DFT results

r2SCAN meta-GGA predicts that tetragonal Ru3V2O10 (space group No. 136) has a modulus of rigidity (G) of 107 GPa and a Young modulus of 282 GPa. r2SCAN meta-GGA gives monoclinic Cs3KRe2N6 (space group No. 8) a modulus of rigidity (G) of 14 GPa and a Young modulus of 35 GPa. r2SCAN meta-GGA predicts that rhombohedral YFe3IrAs12 (space group No. 148) has a modulus of rigidity (G) of 99 GPa and a Young modulus of 238 GPa. r²SCAN+rVV10 gives monoclinic Cs2SnGeTe4 (space group No. 14) a modulus of rigidity (G) of 7 GPa and a Young modulus of 19 GPa. r2SCAN meta-GGA predicts that rhombohedral RhBe8Ga (space group No. 166) has a modulus of rigidity (G) of 96 GPa and a Young modulus of 236 GPa. r2SCAN meta-GGA gives Cu5Zn4Al (space group P4/m) a modulus of rigidity (G) of 47 GPa and a Young modulus of 127 GPa. r2SCAN meta-GGA predicts that rhombohedral CaSc3O2N2 (space group No. 166) has a modulus of rigidity (G) of 131 GPa and a Young modulus of 315 GPa. GGA-PBEsol gives YbHg2 (space group P6/mmm) a modulus of rigidity (G) of 25 GPa and a Young modulus of 66 GPa. r2SCAN meta-GGA gives hexagonal Ti5Pt3 (space group No. 193) a modulus of rigidity (G) of 73 GPa and a Young modulus of 192 GPa. r²SCAN+rVV10 predicts that rhombohedral HfSnN2 (space group No. 166) has a modulus of rigidity (G) of 78 GPa and a Young modulus of 202 GPa. r2SCAN meta-GGA gives trigonal Ho2ZnIn3 (space group No. 156) a modulus of rigidity (G) of 46 GPa and a Young modulus of 114 GPa. r2SCAN meta-GGA gives rhombohedral Hf3Be4C5 (space group No. 166) a modulus of rigidity (G) of 205 GPa and a Young modulus of 474 GPa.